crystal & symmetry & functional & remark & surface energy γ [J/m²] \\
\hline
(0 0 1)-oriented La$_3$Al$_4$ surface & Immm, no. 71 & DFT-r2SCAN & - & 0.55 \\
(1 1 1)-oriented Ag$_5$Hg$_4$P$_8$Cl$_5$ surface & C2/m, no. 12 & DFT-r2SCAN & may be polar & 0.55 \\